DFT results

We ran PBEsol on r2SCAN+rVV10 geometries on a freestanding Hf0.5Zr0.5O2 membrane with (101) faces and 8 cation layers, derived from the polar oIII polymorph (Pca2_1) (polar axis along c, alternating Hf and Zr planes, 1 NH3 adsorbed per 37 Å² surface cell on each side) (remark: not checked against measurements) and found that its parent-crystal ΔE vs. bulk monoclinic (P21/c) is 55.2 meV per cation.

We ran LDA on r2SCAN+rVV10 geometries on a freestanding HfO2 membrane with (101) faces and 8 cation layers, derived from the polar oIII polymorph (Pca2_1) (P ∥ c, 1 × (O → 2 Cl) per face, 36 Å² cell) (remark: not checked against measurements) and found that its parent-crystal ΔE vs. bulk monoclinic (P21/c) is 48.6 meV per cation.